[r²SCAN] ZrTi2Co3 (#164): bulk modulus K = 146 GPa
[r²SCAN+rVV10] Li2Ga7 (#8): bulk modulus K = 56 GPa
[r²SCAN+U] Mg11Mn2O13 (#2): bulk modulus K = 165 GPa
[r²SCAN+U] RbNa2CrO4 (#121): bulk modulus K = 48 GPa
[r²SCAN+rVV10] Sr2Al2O5 (#46): bulk modulus K = 143 GPa
[r²SCAN+rVV10] Mg4Hg11NiS16 (#42): bulk modulus K = 61 GPa
[r²SCAN+rVV10] Ti4ZnBi2 (#140): bulk modulus K = 83 GPa
[r²SCAN+rVV10] ThTe2Br2 (#12): bulk modulus K = 20 GPa